crystal & case & theory & remark & result \\
\hline
interstitial H near the interface of Al2O3 on In0.5Ga0.5As(110) & 0.2 Å into the amorphous Al2O3 from interface 2, the lower (110) face of In0.5Ga0.5As against Al2O3, bonded to 1 As at charge +1, bonded to 1 Al + 1 Ga at charge -1 & hybrid DFT (HSE06) & one site in one model; the H stays a proton, with its electrons on the stack's own atoms & total spin moment in charge state 0 1 μ_B; d_min of the H atom (bond to O, q = 0) 0.993 Å; IAO atomic charge of H for the defect in charge state 0 0.37 e; maximum Hirshfeld spin moment on a single atom (Ga), charge state 0 0.35 μ_B \\
O vacancy near the interface of nitrided SiO2 on 4H-SiC(11-20) & distance to interface 1 = 0.6 Å, in a-SiO2, Si coordination number 2 & hybrid DFT (HSE06) & one site in one model & total spin moment in charge state +1 1 μ_B; minimum silicon–silicon separation across the vacancy in the +1 charge state 3.09 Å; maximum Hirshfeld spin moment on a single atom (Si), charge state +1 0.30 μ_B \\